{"formula": "Sn2GeF8", "sg": "C2/m", "case": "holes", "xc": "r2SCAN + spin-orbit coupling", "Seebeck coefficient at 300 K and a carrier concentration of 1e+18 cm⁻³ [μV K⁻¹]": 738, "Seebeck coefficient at 300 K and a carrier concentration of 1e+19 cm⁻³ [μV K⁻¹]": 540, "Seebeck coefficient at 300 K and a carrier concentration of 1e+20 cm⁻³ [μV K⁻¹]": 343, "Seebeck coefficient at 300 K and a carrier concentration of 1e+21 cm⁻³ [μV K⁻¹]": 152}
{"formula": "calcium hafnium sulfide Ca2HfS4", "sg": "Cmmm", "case": "n-type conduction", "xc": "r2SCAN + spin-orbit coupling", "Seebeck coefficient at 300 K and a carrier concentration of 1e+18 cm⁻³ [μV K⁻¹]": -478, "Seebeck coefficient at 300 K and a carrier concentration of 1e+19 cm⁻³ [μV K⁻¹]": -286, "Seebeck coefficient at 300 K and a carrier concentration of 1e+20 cm⁻³ [μV K⁻¹]": -130, "Seebeck coefficient at 300 K and a carrier concentration of 1e+21 cm⁻³ [μV K⁻¹]": -50}
{"formula": "zinc molybdenum oxide ZnMo2O7", "sg": "P21", "case": "holes", "xc": "r2SCAN + spin-orbit coupling", "Seebeck coefficient at 300 K and a carrier concentration of 1e+18 cm⁻³ [μV K⁻¹]": 707, "Seebeck coefficient at 300 K and a carrier concentration of 1e+19 cm⁻³ [μV K⁻¹]": 509, "Seebeck coefficient at 300 K and a carrier concentration of 1e+20 cm⁻³ [μV K⁻¹]": 311, "Seebeck coefficient at 300 K and a carrier concentration of 1e+21 cm⁻³ [μV K⁻¹]": 122}
{"formula": "BaZnS2", "sg": "Pnma", "case": "electrons", "xc": "HSE06 + spin-orbit coupling", "Seebeck coefficient at 300 K and a carrier concentration of 1e+18 cm⁻³ [μV K⁻¹]": -395, "Seebeck coefficient at 300 K and a carrier concentration of 1e+19 cm⁻³ [μV K⁻¹]": -206, "Seebeck coefficient at 300 K and a carrier concentration of 1e+20 cm⁻³ [μV K⁻¹]": -66}